{"compound": "ordered inverse spinel magnesium orthotitanate", "system": "Bi_Ti, 1 in 4", "method": "DFT-r2SCAN", "lattice constant a [Å]": 6.060, "lattice constant c [Å]": 8.531, "mean distance from the doped site to its 6 nearest neighbours [Å]": 2.204, "change in volume per atom [%]": 4.589}
{"compound": "potassium tantalum oxide", "space_group": "C2/m", "method": "DFT-r2SCAN", "lattice constant a [Å]": 9.613, "lattice constant b [Å]": 8.470, "lattice constant c [Å]": 7.811, "β of the conventional cell [°]": 94.92}
{"compound": "MgYZn", "space_group": "P31m", "method": "DFT-r2SCAN", "lattice constant a [Å]": 7.575, "lattice constant c [Å]": 4.088}
{"compound": "Ni5AuSn2", "space_group": "Ama2", "method": "DFT-r2SCAN", "lattice constant a [Å]": 8.686, "lattice constant b [Å]": 5.316, "lattice constant c [Å]": 9.416}